Computed values

GaAl4P2As3 [Cm, monoclinic]; HSE06 (remark: doubtful: it includes the strain energy of another functional's geometry); E_mix (ref. Al5P2As3 and Ga5P2As3, both Imm2) -0.044 meV atom⁻¹